We ran DFT-r2SCAN on zuktamrurite (FeP2) (at a temperature of 600 K) and found that its wavenumber below which modes carry 50% of the heat in a polycrystal with 100 nm grains is 224 cm-1 and its wavenumber below which modes carry 90% of the heat in a polycrystal with 100 nm grains is 345 cm-1.